Q: What does PBE give for TaMo [Cmmm] (+0.8% biaxial strain in the (001) plane)?
A: The first-shell Mo bond distance (max.) is 2.863 Å and the strain component in the direction normal to (001) is -0.772 %.

Task: estimate the PBE+D3(BJ) result for MoSe4Ta [Pmmn, no. 59] (+1.5% biaxial strain in the (010) plane).
Answer: first-shell Mo bond distance (max.) 2.557 Å and strain component in the direction normal to (010) -0.646 %